Relaxed structures from a DFT study of interstitial Cr in HfZrO4 (P21)

They can include metastable forms and reference structures, such as a clean host or a free molecule. Learned potentials proposed many of the starting structures, and made any amorphous part.

A periodic cell (CrHf16O64Zr16, charge +1, atomic moments summing to 0.9 μB), relaxed in r2SCAN with forces of up to 0.33 eV/Å left:
97
Lattice="-0.0046 0 10.5321 10.0993 0 5.2652 -0.0023 10.1551 5.266" pbc="T T T"
O 2.184 0.699 1.907
Zr 1.196 2.548 2.419
O 2.894 3.247 3.315
O 0.144 1.245 3.701
O 5.204 1.271 3.867
O 0.188 6.377 3.882
O 0.224 3.824 4.029
O 2.825 0.768 4.537
O 7.852 0.728 4.566
O 2.822 5.846 4.562
Hf 3.856 2.547 5.095
Hf 6.216 0.01 5.439
Hf 1.173 5.083 5.431
O 2.196 3.31 5.944
O 7.216 3.289 5.964
O 2.238 8.352 6.003
O 9.959 1.239 6.317
O 4.832 1.279 6.462
O 4.861 6.36 6.468
O 4.846 3.824 6.678
O 2.17 0.723 7.151
O 7.205 0.753 7.17
O 2.163 5.786 7.19
O 7.205 5.816 7.173
Zr 1.273 2.537 7.709
Zr 6.199 2.562 7.724
Zr 6.208 7.614 7.738
Zr 1.204 7.601 7.773
Zr 3.861 0.011 8.047
Zr 3.873 5.111 8.079
Zr 8.92 5.12 8.051
Zr 3.861 10.15 8.075
O 2.9 3.314 8.624
O 7.886 3.324 8.561
O 2.899 8.331 8.626
O 7.908 8.229 8.671
O 5.18 1.275 9.127
O 5.246 6.348 9.147
O 0.187 6.372 9.162
O 5.262 3.811 9.347
O 0.186 8.887 9.337
O 5.246 8.888 9.341
O 0.144 3.84 9.362
O 7.849 0.751 9.749
O 2.728 0.836 9.755
O 2.836 5.843 9.836
O 7.923 5.793 9.854
Hf 8.923 2.501 10.156
Hf 3.859 2.57 10.348
Hf 3.885 7.615 10.381
Hf 8.923 7.599 10.4
Hf 6.211 0.034 10.694
Hf 1.154 5.079 10.698
Hf 6.242 5.085 10.713
Hf 1.185 10.137 10.658
O 2.191 3.306 11.22
O 7.319 3.26 11.309
O 2.228 8.372 11.251
O 7.276 8.396 11.28
O 9.94 1.267 11.537
O 4.815 1.28 11.723
O 4.864 6.358 11.739
O 9.912 6.329 11.755
O 4.832 3.843 11.902
O 9.884 3.772 12.006
O 9.948 8.842 11.958
O 4.868 8.888 11.954
O 7.213 5.824 12.446
O 7.236 0.837 12.451
O 2.146 5.803 12.456
Cr 8.64 2.304 12.627
Zr 6.077 2.582 13.015
Zr 1.206 7.617 13.01
Zr 6.229 7.627 13.01
Zr 3.837 5.103 13.333
Zr 8.883 10.115 13.257
Zr 8.913 5.167 13.377
O 7.936 8.323 13.899
O 2.878 8.364 13.914
O 7.776 3.42 13.97
O 9.969 1.435 14.064
O 5.21 6.359 14.398
O 5.176 3.838 14.613
O 0.171 8.936 14.621
O 5.253 8.904 14.615
O 7.872 5.895 15.114
Hf 8.887 2.53 15.633
Hf 3.901 7.616 15.63
Hf 8.924 7.648 15.653
Hf 6.223 5.072 15.966
Hf 1.241 10.072 16.01
O 7.309 8.479 16.576
O 9.895 6.349 17.008
O 9.887 3.795 17.205
O 4.877 8.9 17.198
O 9.963 8.86 17.2
Zr 8.861 9.996 18.571

A periodic cell (CrHf16O64Zr16, atomic moments summing to 1.6 μB), relaxed in r2SCAN with forces of up to 0.40 eV/Å left:
97
Lattice="-0.0046 0 10.5321 10.0993 0 5.2652 -0.0023 10.1551 5.266" pbc="T T T"
O 2.175 0.76 1.885
Zr 1.199 2.57 2.459
Zr 3.862 0.109 2.827
O 2.923 3.247 3.327
O 0.188 1.289 3.844
O 5.266 1.3 3.868
O 0.207 6.372 3.864
O 0.234 3.839 4.073
O 2.844 0.84 4.571
O 7.913 0.754 4.557
Hf 3.898 2.591 5.099
Hf 1.193 0.007 5.412
Hf 6.221 0.007 5.405
Hf 1.192 5.123 5.435
O 7.281 3.288 5.955
O 2.252 3.377 5.989
O 2.208 8.378 5.961
O 4.868 1.291 6.447
O 4.897 6.355 6.414
O 9.921 1.299 6.457
O 4.92 3.808 6.656
O 2.168 0.746 7.158
O 7.201 0.706 7.167
O 7.247 5.792 7.164
O 2.22 5.922 7.195
Cr 3.519 7.472 7.316
Zr 6.269 2.543 7.729
Zr 1.197 2.562 7.725
Zr 6.264 7.598 7.739
Zr 1.029 7.669 7.735
Zr 3.884 0.047 8.019
Zr 8.901 0.042 8.06
Zr 3.938 5.042 8.097
Zr 8.947 5.1 8.058
O 2.889 3.237 8.626
O 7.981 3.251 8.592
O 7.951 8.361 8.612
O 2.706 8.554 8.717
O 0.195 1.287 9.113
O 5.238 1.278 9.114
O 0.176 6.354 9.142
O 5.361 6.303 9.192
O 0.21 3.823 9.328
O 5.276 3.788 9.339
O 0.12 8.928 9.348
O 5.205 8.909 9.309
O 2.862 0.749 9.811
O 7.88 0.77 9.816
O 2.869 5.824 9.848
O 7.947 5.815 9.821
Hf 3.877 7.603 10.332
Hf 8.928 7.639 10.334
Hf 3.881 2.535 10.355
Hf 8.955 2.56 10.352
Hf 1.185 0.021 10.685
Hf 6.23 0.008 10.689
Hf 1.183 5.095 10.695
Hf 6.258 5.087 10.701
O 2.229 3.316 11.24
O 7.293 3.287 11.232
O 2.2 8.372 11.226
O 7.234 8.352 11.193
O 4.875 1.283 11.721
O 9.923 1.29 11.707
O 4.854 6.359 11.719
O 9.885 6.367 11.732
O 4.902 3.809 11.92
O 9.953 3.838 11.929
O 4.864 8.903 11.903
O 9.861 8.941 11.884
O 7.22 0.72 12.439
O 2.157 5.812 12.444
O 7.222 5.795 12.438
Zr 6.262 2.557 12.985
Zr 1.169 7.649 12.973
Zr 6.244 7.644 12.957
Zr 8.927 0.029 13.322
Zr 3.875 5.072 13.271
Zr 8.914 5.088 13.326
O 7.953 8.322 13.846
O 2.865 8.397 13.814
O 7.966 3.253 13.863
O 5.255 6.332 14.326
O 5.285 8.911 14.537
O 5.264 3.825 14.581
O 0.208 8.906 14.582
O 2.854 5.818 15.038
O 7.9 5.827 15.081
Hf 3.888 7.594 15.43
Hf 8.946 2.55 15.623
Hf 8.903 7.628 15.631
Hf 6.242 5.076 15.945
O 7.237 8.382 16.488
O 9.903 6.37 16.992
O 9.938 3.83 17.196
O 4.819 8.88 17.22
O 9.909 8.907 17.192

A periodic cell (CrHf16O64Zr16, charge -1, atomic moments summing to 0.9 μB), relaxed in r2SCAN with forces of up to 0.25 eV/Å left:
97
Lattice="-0.0046 0 10.5321 10.0993 0 5.2652 -0.0023 10.1551 5.266" pbc="T T T"
O 2.161 0.698 1.906
Zr 1.199 2.526 2.462
O 2.896 3.241 3.354
O 0.171 1.275 3.868
O 5.228 1.271 3.861
O 0.195 6.34 3.891
O 0.174 3.791 4.073
O 2.84 0.781 4.529
O 7.918 0.733 4.566
O 2.868 5.795 4.584
Hf 3.872 2.539 5.103
Hf 6.265 0.001 5.446
Hf 1.159 5.067 5.403
Hf 1.187 0.101 5.465
O 2.234 8.409 5.906
O 7.226 3.25 5.965
O 2.177 3.262 5.954
O 4.865 1.252 6.447
O 9.912 1.26 6.462
O 4.823 6.35 6.481
O 4.834 3.801 6.687
O 7.238 0.704 7.195
O 2.171 0.811 7.197
O 7.113 5.718 7.235
O 2.148 5.751 7.165
Zr 1.168 7.594 7.559
Zr 6.206 2.532 7.739
Zr 6.257 7.616 7.705
Zr 1.174 2.599 7.753
Zr 3.866 5.108 8.082
Zr 8.877 5.059 8.125
Zr 3.862 10.154 8.056
O 7.907 3.201 8.629
O 2.873 3.31 8.634
O 2.922 8.319 8.624
O 7.962 8.301 8.591
O 5.214 1.249 9.105
O 0.182 1.29 9.126
O 0.184 6.34 9.137
O 5.264 6.347 9.161
O 0.168 3.816 9.344
O 5.228 3.81 9.345
O 0.288 8.898 9.33
O 5.323 8.916 9.299
O 2.843 0.744 9.801
O 7.901 0.722 9.841
O 7.883 5.805 9.851
O 2.83 5.895 9.881
Cr 1.586 7.482 9.974
Hf 8.952 7.626 10.325
Hf 3.866 2.52 10.358
Hf 8.906 2.528 10.367
Hf 4.068 7.638 10.383
Hf 1.157 0.009 10.658
Hf 6.227 5.055 10.726
Hf 1.098 5.07 10.794
O 2.202 3.242 11.24
O 7.238 3.262 11.238
O 7.266 8.327 11.229
O 2.424 8.617 11.316
O 4.856 1.26 11.72
O 9.86 6.316 11.706
O 9.888 1.301 11.755
O 4.865 6.33 11.777
O 4.864 3.791 11.95
O 9.902 3.816 11.937
O 9.873 8.903 11.866
O 4.974 8.886 11.96
O 7.203 0.699 12.465
O 2.123 5.676 12.518
O 7.203 5.758 12.471
Zr 1.175 7.527 12.831
Zr 6.228 2.527 13.012
Zr 6.289 7.607 13.038
Zr 8.938 0 13.322
Zr 8.916 5.08 13.347
Zr 3.83 10.107 13.301
Zr 8.93 10.146 13.333
Zr 3.874 5.069 13.355
O 2.913 8.281 13.843
O 7.933 3.234 13.878
O 7.993 8.316 13.894
O 5.244 6.341 14.415
O 5.236 3.805 14.612
O 0.185 8.912 14.564
O 5.263 8.878 14.599
O 7.868 5.802 15.098
Hf 8.917 2.532 15.642
Hf 3.877 7.615 15.599
Hf 8.995 7.569 15.675
Hf 6.209 5.071 15.989
Hf 6.226 10.134 15.975
O 7.261 8.351 16.517
O 9.642 6.219 17.144
O 9.892 3.753 17.228
O 4.864 8.878 17.193
O 9.923 8.928 17.17

A periodic cell (CrHf16O64Zr16, atomic moments summing to 1.6 μB), relaxed in r2SCAN with forces of up to 0.35 eV/Å left:
97
Lattice="-0.0046 0 10.5321 10.0993 0 5.2652 -0.0023 10.1551 5.266" pbc="T T T"
O 2.206 0.83 1.936
Zr 1.014 2.575 2.477
O 2.689 3.463 3.461
O 5.348 1.211 3.935
O 0.164 1.26 3.885
O 0.171 6.35 3.852
O 0.104 3.834 4.087
O 2.858 0.726 4.589
O 7.935 0.716 4.564
O 2.828 5.904 4.577
Hf 3.863 2.508 5.073
Hf 1.169 0.002 5.436
Hf 1.176 5.066 5.417
O 7.218 3.255 5.932
O 2.183 3.273 5.964
O 2.235 8.44 5.996
O 4.839 1.266 6.464
O 9.87 1.272 6.475
O 4.849 6.351 6.455
O 4.848 3.81 6.638
O 2.142 0.712 7.186
O 7.207 0.697 7.181
O 2.15 5.805 7.163
O 7.182 5.763 7.176
Zr 1.157 2.554 7.715
Zr 6.228 2.55 7.696
Zr 1.18 7.622 7.732
Zr 6.25 7.604 7.735
Zr 3.865 5.106 8.028
Zr 8.886 5.101 8.067
Zr 3.924 10.107 8.101
O 7.938 3.222 8.585
O 2.856 3.299 8.55
O 2.876 8.297 8.629
O 7.965 8.307 8.596
O 5.247 1.238 9.072
O 0.189 1.278 9.138
O 0.179 6.348 9.122
O 5.222 6.34 9.121
O 0.195 3.813 9.321
O 5.273 3.819 9.274
O 0.195 8.884 9.334
O 5.26 8.85 9.344
O 2.842 0.724 9.78
O 7.89 0.726 9.825
O 2.845 5.809 9.817
O 7.864 5.828 9.823
Hf 3.877 2.502 10.172
Hf 8.89 2.534 10.372
Hf 3.865 7.597 10.361
Hf 8.94 7.621 10.358
Hf 1.171 0.028 10.707
Hf 1.168 5.083 10.693
Hf 6.211 5.07 10.695
Hf 6.24 10.147 10.709
O 2.19 3.283 11.231
O 7.221 3.283 11.226
O 7.274 8.343 11.236
O 2.209 8.371 11.243
O 4.873 1.261 11.69
O 9.888 1.276 11.735
O 4.856 6.344 11.728
O 9.906 6.351 11.714
O 9.895 3.813 11.932
O 4.884 8.871 11.926
O 9.936 8.898 11.934
O 4.803 3.783 11.954
O 7.227 0.696 12.439
O 2.151 5.82 12.424
O 7.2 5.775 12.448
Cr 3.499 2.381 12.592
Zr 6.246 2.505 13.009
Zr 1.179 7.631 12.997
Zr 6.245 7.616 12.99
Zr 8.928 0.005 13.333
Zr 8.911 5.09 13.329
Zr 3.858 10.135 13.282
Zr 8.899 10.148 13.333
Zr 3.838 5.168 13.366
O 7.935 3.263 13.883
O 2.905 8.307 13.864
O 7.95 8.31 13.867
O 5.244 6.361 14.409
O 5.187 3.816 14.578
O 0.215 8.899 14.61
O 5.249 8.887 14.587
O 7.894 5.812 15.097
Hf 8.91 2.544 15.607
Hf 8.93 7.611 15.628
Hf 3.878 7.653 15.64
Hf 6.199 5.069 15.943
Hf 6.226 10.136 15.954
O 7.259 8.346 16.491
O 9.897 6.361 16.997
O 9.841 3.845 17.154
O 4.9 8.869 17.195
O 9.922 8.891 17.201

A periodic cell (CrHf16O64Zr16, charge +1, atomic moments summing to 0.9 μB), relaxed in r2SCAN with forces of up to 0.33 eV/Å left:
97
Lattice="-0.0046 0 10.5321 10.0993 0 5.2652 -0.0023 10.1551 5.266" pbc="T T T"
O 2.194 0.83 1.916
Zr 1.034 2.574 2.482
O 2.733 3.41 3.438
O 4.926 1.424 3.531
O 0.156 1.262 3.866
O 0.167 6.35 3.866
O 0.133 3.828 4.081
O 7.78 0.83 4.487
O 2.803 0.72 4.564
O 2.828 5.886 4.581
Hf 3.843 2.521 5.102
Hf 1.166 0 5.439
Hf 1.18 5.064 5.435
O 2.169 3.281 5.964
O 7.248 3.298 5.954
O 2.266 8.472 6.044
O 4.91 1.228 6.314
O 9.871 1.271 6.455
O 4.852 6.339 6.475
O 4.844 3.786 6.674
O 2.158 0.748 7.166
O 7.237 0.691 7.171
O 2.158 5.808 7.173
O 7.202 5.796 7.189
Zr 6.246 2.538 7.685
Zr 1.149 2.554 7.724
Zr 1.16 7.604 7.739
Zr 6.261 7.608 7.746
Zr 3.816 9.986 8.039
Zr 3.872 5.113 8.052
Zr 8.894 5.095 8.067
O 7.944 3.24 8.581
O 2.835 3.317 8.561
O 7.932 8.356 8.649
O 2.858 8.221 8.672
O 5.192 1.235 8.961
O 0.13 1.266 9.126
O 0.198 6.339 9.148
O 5.239 6.367 9.148
O 0.214 3.803 9.349
O 5.274 3.814 9.296
O 0.198 8.879 9.341
O 5.226 8.926 9.356
O 2.798 0.743 9.745
O 7.874 0.76 9.8
O 7.873 5.837 9.827
O 2.873 5.786 9.855
Hf 3.874 2.489 10.153
Hf 8.906 2.538 10.361
Hf 3.874 7.588 10.4
Hf 8.957 7.605 10.363
Hf 1.162 0.025 10.694
Hf 1.194 5.075 10.715
Hf 6.223 5.073 10.698
Hf 6.297 10.063 10.742
O 7.248 3.302 11.21
O 2.273 3.254 11.309
O 7.292 8.344 11.27
O 2.231 8.39 11.282
O 4.891 1.257 11.535
O 9.883 1.27 11.726
O 9.912 6.351 11.734
O 4.864 6.32 11.754
O 9.899 3.815 11.943
O 9.934 8.891 11.932
O 4.84 3.764 12.01
O 4.902 8.832 11.959
O 7.221 0.714 12.415
O 2.166 5.817 12.446
O 7.216 5.779 12.455
Cr 3.593 2.297 12.625
Zr 6.327 2.528 12.977
Zr 1.18 7.618 13.009
Zr 6.255 7.59 13.038
Zr 8.91 0.001 13.312
Zr 8.926 5.102 13.344
Zr 3.833 10.103 13.254
Zr 8.913 10.141 13.339
Zr 3.864 5.158 13.377
O 7.951 3.309 13.891
O 2.886 8.314 13.9
O 7.95 8.323 13.893
O 5.237 6.362 14.427
O 5.195 3.829 14.628
O 0.204 8.895 14.615
O 5.237 8.878 14.603
O 7.888 5.836 15.101
Hf 8.911 2.561 15.613
Hf 8.937 7.606 15.647
Hf 3.877 7.639 15.654
Hf 6.237 10.127 15.925
Hf 6.205 5.07 15.963
O 7.281 8.364 16.518
O 9.915 6.348 17.005
O 9.882 3.833 17.168
O 4.915 8.85 17.201
O 9.919 8.88 17.22

A periodic cell (CrHf16O64Zr16, charge -2), relaxed in r2SCAN with forces of up to 0.34 eV/Å left:
97
Lattice="-0.0046 0 10.5321 10.0993 0 5.2652 -0.0023 10.1551 5.266" pbc="T T T"
O 2.168 0.766 1.915
Zr 1.176 2.573 2.457
Zr 3.875 0.077 2.799
O 2.9 3.214 3.38
O 0.204 1.258 3.852
O 5.25 1.294 3.877
O 0.19 6.346 3.867
O 0.225 3.816 4.052
O 2.869 0.746 4.592
O 7.909 0.731 4.568
O 2.816 5.875 4.634
Hf 3.893 2.55 5.143
Hf 6.236 0 5.441
Hf 1.175 5.082 5.473
O 2.173 3.257 5.948
O 7.261 3.271 5.954
O 2.2 8.348 6.003
O 4.869 1.268 6.472
O 9.913 1.27 6.459
O 4.871 6.404 6.493
O 4.853 3.822 6.66
O 2.14 0.693 7.189
O 7.239 0.68 7.18
O 2.128 5.726 7.241
O 7.202 5.787 7.197
Zr 1.162 2.527 7.706
Zr 6.261 2.538 7.683
Zr 6.203 7.644 7.733
Zr 1.237 7.553 7.789
Zr 3.847 0.002 8.081
Zr 8.898 5.093 8.086
Zr 3.86 4.981 8.334
O 2.921 3.088 8.532
O 8.026 3.199 8.571
O 7.947 8.324 8.601
O 2.884 8.458 8.596
O 5.246 1.229 9.116
O 0.177 1.251 9.122
O 0.045 6.345 9.088
O 5.274 6.42 9.141
O 5.49 3.695 9.205
O 0.189 3.784 9.279
O 5.264 8.934 9.313
O 0.183 8.862 9.367
O 2.573 6.167 9.743
O 2.838 0.69 9.842
O 7.913 0.728 9.835
O 7.895 5.824 9.81
Hf 8.929 2.543 10.342
Hf 3.915 2.557 10.289
Hf 3.873 7.683 10.34
Hf 8.922 7.597 10.359
Hf 6.216 0.015 10.692
Hf 1.023 5.084 10.663
Hf 6.142 5.059 10.653
Hf 1.179 10.154 10.7
Cr 3.456 4.975 11.093
O 2.201 3.332 11.239
O 7.275 3.277 11.239
O 7.26 8.362 11.229
O 2.223 8.415 11.276
O 4.871 1.299 11.737
O 9.901 1.268 11.718
O 9.888 6.341 11.724
O 4.778 6.38 11.761
O 4.858 3.824 11.925
O 9.893 3.804 11.911
O 4.882 8.915 11.946
O 9.942 8.863 11.98
O 2.133 5.8 12.434
O 7.163 5.793 12.432
O 7.207 0.709 12.459
Zr 6.22 2.561 12.984
Zr 1.191 7.621 12.996
Zr 6.202 7.611 12.991
Zr 8.853 5.069 13.289
Zr 8.933 10.14 13.331
Zr 3.865 5.052 13.487
O 7.94 3.222 13.867
O 2.889 8.32 13.896
O 7.904 8.328 13.875
O 5.27 6.37 14.469
O 5.285 3.788 14.629
O 0.183 8.881 14.623
O 5.235 8.889 14.606
O 7.869 5.79 15.102
Hf 8.916 2.525 15.611
Hf 8.88 7.607 15.62
Hf 3.888 7.634 15.672
Hf 6.179 5.103 16.014
Hf 1.174 10.129 15.989
O 7.236 8.374 16.493
O 9.84 6.379 17.025
O 9.871 3.81 17.169
O 4.856 8.933 17.201
O 9.92 8.891 17.211
Zr 8.91 10.147 18.592

A periodic cell (CrHf16O64Zr16, charge -1, atomic moments summing to 0.9 μB), relaxed in r2SCAN with forces of up to 0.26 eV/Å left:
97
Lattice="-0.0046 0 10.5321 10.0993 0 5.2652 -0.0023 10.1551 5.266" pbc="T T T"
O 2.176 0.781 1.905
Zr 1.181 2.576 2.458
Zr 3.874 0.068 2.786
O 2.898 3.222 3.374
O 0.214 1.27 3.851
O 5.245 1.284 3.865
O 0.18 6.347 3.876
O 0.223 3.818 4.059
O 2.871 0.731 4.584
O 7.909 0.733 4.565
O 2.815 5.879 4.632
Hf 3.889 2.537 5.136
Hf 1.176 0.007 5.435
Hf 1.168 5.083 5.471
O 2.182 3.266 5.955
O 7.267 3.278 5.954
O 2.204 8.37 6.005
O 4.876 1.259 6.463
O 9.92 1.278 6.458
O 4.858 6.381 6.506
O 4.855 3.808 6.649
O 2.155 0.712 7.183
O 7.241 0.673 7.175
O 2.131 5.752 7.226
O 7.186 5.773 7.212
Zr 1.17 2.539 7.715
Zr 6.271 2.528 7.679
Zr 6.206 7.625 7.748
Zr 1.214 7.575 7.77
Zr 8.941 -0.001 8.064
Zr 8.891 5.085 8.097
Zr 3.868 4.998 8.234
O 2.921 3.147 8.554
O 8.033 3.19 8.57
O 7.941 8.324 8.606
O 2.877 8.434 8.606
O 5.25 1.222 9.108
O 0.181 1.258 9.119
O 0.07 6.354 9.11
O 5.499 3.688 9.196
O 5.221 6.395 9.167
O 0.177 3.798 9.294
O 5.257 8.926 9.316
O 0.183 8.877 9.356
O 2.841 0.713 9.828
O 7.921 0.721 9.838
O 7.882 5.823 9.816
O 2.62 6.087 9.753
Hf 3.946 2.54 10.279
Hf 8.933 2.541 10.347
Hf 3.86 7.726 10.339
Hf 8.917 7.603 10.362
Hf 6.228 0 10.692
Hf 6.153 5.04 10.663
Hf 0.978 5.106 10.686
Hf 6.241 10.152 10.704
Cr 3.459 4.951 11.096
O 7.277 3.275 11.239
O 2.213 3.365 11.188
O 7.246 8.349 11.23
O 2.207 8.407 11.275
O 4.878 1.283 11.724
O 9.908 1.274 11.723
O 9.881 6.346 11.735
O 4.758 6.365 11.738
O 4.86 3.809 11.935
O 9.9 3.809 11.921
O 4.873 8.898 11.936
O 9.933 8.873 11.966
O 2.124 5.793 12.442
O 7.153 5.789 12.441
O 7.212 0.707 12.456
Zr 6.227 2.55 12.992
Zr 1.183 7.623 13.014
Zr 6.213 7.614 13.001
Zr 8.854 5.076 13.298
Zr 3.849 10.15 13.342
Zr 3.876 5.062 13.513
O 7.939 3.227 13.866
O 2.885 8.322 13.899
O 7.905 8.331 13.877
O 5.271 6.371 14.471
O 5.282 3.785 14.63
O 0.186 8.883 14.617
O 5.232 8.884 14.607
O 7.878 5.797 15.107
Hf 8.916 2.524 15.611
Hf 8.88 7.625 15.622
Hf 3.885 7.634 15.678
Hf 6.192 5.095 16.011
Hf 1.175 10.143 15.979
O 7.229 8.358 16.505
O 9.821 6.384 17.035
O 9.881 3.816 17.176
O 4.86 8.914 17.21
O 9.917 8.895 17.208
Zr 8.911 10.151 18.59

A periodic cell (CrHf32O128Zr32, charge +4, atomic moments summing to 1.8 μB), relaxed in r2SCAN:
193
Lattice="10.1016 -10.1551 -0.0009 -10.1016 -10.1551 0.0009 -10.097 0 -10.5312" pbc="T T T"
Hf -9.19 -15.17 -10.389
Hf -19.098 -10.192 -10.358
Hf -13.937 -10.158 -10.371
Hf -8.917 -10.148 -10.362
Hf -3.861 -10.134 -10.365
Hf -13.787 -5.107 -10.372
Hf -8.928 -5.076 -10.362
Hf -13.979 -15.219 -10.347
O -7.726 -16.815 -9.899
Cr -6.484 -15.469 -9.941
O -7.886 -11.968 -9.825
O -12.934 -11.902 -9.817
O -2.839 -11.943 -9.823
O -12.982 -6.867 -9.787
O -7.916 -6.875 -9.827
O -2.829 -6.861 -9.813
O -7.888 -1.757 -9.81
O -5.308 -14.032 -9.485
O -15.27 -8.85 -9.368
O -10.31 -13.92 -9.278
O -10.304 -8.881 -9.349
O -5.244 -8.894 -9.338
O -0.178 -8.87 -9.309
O -10.307 -3.797 -9.329
O -5.247 -3.785 -9.322
O -5.227 -11.456 -9.16
O -10.223 -16.483 -9.121
O -15.324 -11.394 -9.138
O -10.26 -11.411 -9.13
O -0.168 -11.412 -9.132
O -10.312 -6.346 -9.121
O -5.222 -6.341 -9.099
O -7.778 -19.345 -8.827
O -5.274 -16.384 -8.835
O -7.783 -14.646 -8.7
O -12.99 -14.502 -8.601
O -2.917 -14.504 -8.624
O -7.948 -9.451 -8.621
O -12.966 -9.408 -8.623
O -2.881 -9.435 -8.628
O -7.955 -4.373 -8.602
Zr -3.831 -12.674 -8.066
Zr -8.919 -7.605 -8.068
Zr -3.872 -7.605 -8.057
Zr -8.908 -2.553 -8.055
Zr -8.945 -17.759 -8.002
Zr -13.981 -12.679 -8.05
Zr -8.909 -12.643 -8.042
Zr -13.953 -7.63 -7.996
Zr -6.236 -10.146 -7.758
Zr -11.324 -15.218 -7.692
Zr -16.332 -10.148 -7.746
Zr -11.28 -10.143 -7.742
Zr -1.191 -10.144 -7.744
Zr -11.267 -5.059 -7.712
Zr -6.239 -5.072 -7.724
Zr -6.25 -15.24 -7.304
O -12.253 -11.973 -7.188
O -7.188 -12.011 -7.185
O -2.176 -11.974 -7.189
O -12.293 -6.862 -7.159
O -7.214 -6.912 -7.189
O -2.157 -6.901 -7.183
O -7.223 -1.782 -7.19
O -7.273 -17.042 -7.08
O -9.891 -13.976 -6.681
O -15.006 -8.887 -6.681
O -9.931 -8.882 -6.679
O -4.864 -8.896 -6.707
O 0.213 -8.887 -6.697
O -9.924 -3.804 -6.662
O -4.865 -3.808 -6.672
O -4.83 -13.944 -6.602
O -14.956 -11.415 -6.481
O -9.88 -11.43 -6.492
O -4.846 -11.42 -6.503
O 0.181 -11.42 -6.47
O -9.914 -6.336 -6.466
O -9.924 -16.506 -6.436
O -4.876 -6.354 -6.41
O -4.905 -16.524 -6.289
O -2.197 -14.488 -5.96
O -12.33 -9.376 -5.993
O -7.253 -9.416 -6.007
O -2.178 -9.408 -5.998
O 2.816 -9.421 -6.018
O -7.274 -4.301 -5.975
O -2.196 -4.328 -5.962
O -7.328 -14.394 -5.848
Hf -6.241 -7.651 -5.45
Hf -11.271 -12.679 -5.447
Hf -1.167 -12.702 -5.427
Hf -6.196 -12.633 -5.39
Hf -11.281 -7.607 -5.43
Hf -1.162 -7.631 -5.436
Hf -6.214 -2.538 -5.442
Hf -6.265 -17.838 -5.343
Hf -3.846 -10.182 -5.167
Hf -13.959 -10.172 -5.095
Hf 1.174 -10.177 -5.098
Hf -8.937 -10.146 -5.117
Hf -8.925 -5.072 -5.1
Hf -3.867 -5.084 -5.088
Hf -8.993 -15.243 -5.035
Hf -3.835 -15.232 -5.018
O -2.838 -11.967 -4.568
O 2.205 -11.951 -4.557
O -2.813 -6.887 -4.567
O -7.858 -6.823 -4.562
O -2.837 -1.784 -4.578
O -2.824 -17.004 -4.522
O -7.858 -11.889 -4.539
O 2.189 -6.857 -4.527
O -0.187 -13.956 -4.055
O -10.305 -8.884 -4.085
O -5.211 -8.93 -4.138
O -0.182 -8.894 -4.075
O 4.869 -8.913 -4.059
O -5.262 -3.849 -4.104
O -0.214 -3.798 -4.062
O -5.257 -13.962 -4.036
O -0.174 -16.493 -3.865
O -10.27 -11.423 -3.892
O -5.192 -11.437 -3.903
O -0.174 -11.427 -3.866
O 4.865 -11.449 -3.873
O -5.23 -16.517 -3.777
O -0.211 -6.356 -3.829
O -5.144 -6.393 -3.737
O -2.886 -19.599 -3.35
O -2.843 -9.471 -3.409
O -7.935 -9.415 -3.409
O 2.188 -9.415 -3.377
O -2.882 -4.346 -3.361
O -7.983 -14.551 -3.305
O -2.885 -14.503 -3.308
O 2.154 -14.522 -3.305
Zr -3.759 -7.736 -2.875
Zr -3.868 -17.766 -2.766
Zr -8.904 -12.698 -2.8
Zr -3.866 -12.678 -2.778
Zr 1.188 -12.677 -2.818
Zr -8.941 -7.622 -2.83
Zr 1.193 -7.603 -2.779
Zr -3.863 -2.543 -2.812
Zr -6.253 -10.205 -2.596
Zr -1.197 -15.235 -2.479
Zr -11.288 -10.159 -2.502
Zr -1.136 -10.164 -2.473
Zr 3.88 -10.134 -2.486
Zr -6.242 -5.127 -2.545
Zr -1.181 -5.036 -2.474
Zr -6.24 -15.211 -2.434
O -7.162 -12.058 -1.971
O -7.247 -7.005 -1.953
O -2.161 -17.052 -1.907
O -2.16 -11.959 -1.903
O 2.89 -11.975 -1.921
O 2.872 -6.896 -1.888
O -2.155 -1.82 -1.93
O -2.353 -6.743 -1.803
O -4.947 -8.818 -1.48
O -4.929 -3.8 -1.486
O -4.849 -13.945 -1.377
O 0.172 -13.948 -1.389
O -9.92 -8.889 -1.405
O 0.165 -8.874 -1.4
O 5.226 -8.874 -1.4
O 0.185 -3.798 -1.397
O -4.867 -16.491 -1.155
O 0.168 -16.507 -1.18
O -9.893 -11.424 -1.222
O -4.847 -11.378 -1.225
O 0.197 -11.415 -1.206
O 5.278 -11.387 -1.227
O 0.134 -6.344 -1.196
O -7.319 -9.615 -0.836
O -2.255 -9.333 -0.777
O -2.173 -14.483 -0.672
O 2.782 -14.48 -0.677
O 2.854 -9.432 -0.715
O 7.903 -9.411 -0.714
O -5.313 -6.156 -0.736
O -2.18 -4.254 -0.727
O 2.848 -4.32 -0.671
Hf -1.216 -17.805 -0.177
Hf -6.22 -12.674 -0.171
Hf -1.2 -12.656 -0.169
Hf 3.915 -12.558 -0.223
Hf -6.379 -7.996 -0.231
Hf -1.174 -7.61 -0.153
Hf 3.869 -7.612 -0.156
Hf -1.155 -2.508 -0.18
